Computed values

Crystal, Case, Theory, Remark, Result
monoclinic (P21/c) Hf0.5Zr0.5O2 with Y on 6.25% of the cation sites and compensating vacancies on 1.56% of the O sites, "clamped to the polar phase's (111) plane at 0% biaxial strain, in its own lowest orientation, one quasi-random Hf15Zr15Y2O63 cell", r2SCAN+rVV10, the monoclinic phase is strongly distorted, mean Bader net atomic charge on yttrium 2.26 e; mean Bader net atomic charge on hafnium 2.73 e; mean Bader net atomic charge on zirconium 2.69 e; mean Bader net atomic charge on oxygen -1.36 e
"polar Pca2₁ phase of ZrO₂ with 12.5 cat.% Y and compensating vacancies on 3.12% of O sites, the Y filling adjacent cation planes perpendicular to b in turn", "supercell of Zr₂₈Y₄O₆₂, σij = 0 for all components", r2SCAN+rVV10, the polar phase is strongly distorted, mean Bader net atomic charge on yttrium 2.25 e; mean Bader net atomic charge on zirconium 2.68 e; mean Bader net atomic charge on oxygen -1.36 e